{"compound": "polar o-phase (Pca21) ZrO₂ (101) film with 8 layers of metal ions and vacuum on both sides", "system": "c as the polar axis, uptake of 2 H₂O per surface in a 37 Å² cell", "method": "r²SCAN on r²SCAN+rVV10 geometries", "remark": "not checked against measurements; includes the effect of the field from its faces' net charge; it may have no barrier to the lower form; only metastable", "surface excess energy per unit area relative to the parent crystal and gaseous H₂O at 0 K, averaged over both sides [J/m^2]": 0.443, "total energy referenced to the bulk monoclinic (P21/c) crystal and isolated H₂O molecules at T = 0 K [meV per cation]": 178.2}
{"compound": "freestanding polar orthorhombic (Pmn2_1) HfO₂ (101) slab with 6 cation layers", "system": "indexed on a 3.4 × 5.1 × 3.8 Å cell, 1×2 cell, with 1 × (O²⁻ added on the positive face and O²⁻ taken off on the negative face) per 52 Å² cell", "method": "r²SCAN+rVV10", "remark": "not checked against measurements; includes the effect of the field from its faces' net charge; it may have no barrier to the lower form; only metastable", "surface excess energy per unit area relative to the parent crystal, averaged over both sides [J/m^2]": 2.196, "excess energy over the monoclinic bulk crystal (space group P21/c) [meV per cation]": 707.0, "E − E_min (E_min: lowest energy found for this film) [meV per cation]": 147}
{"compound": "T-phase (P42/nmc) Hf₀.₅Zr₀.₅O₂ (001) film with 6 layers of metal ions and vacuum on both sides", "system": "indexed using lattice parameters 3.6, 3.6 and 5.2 Å, alternating planes of hafnium and zirconium, uptake of 1 HCl per 26 Å² cell on each face", "method": "PBEsol on r²SCAN+rVV10 geometries", "remark": "not checked against measurements; the film left that phase as it relaxed, and what it became depends on the search", "surface excess energy per unit area relative to the parent crystal and gaseous HCl at 0 K, averaged over both sides [J/m^2]": 0.211, "total energy referenced to the bulk monoclinic (P21/c) crystal and isolated HCl molecules at T = 0 K [meV per cation]": 162.9, "mean HCl uptake energy per molecule, relative to the adsorbate-free film (negative if downhill) [eV]": -1.894}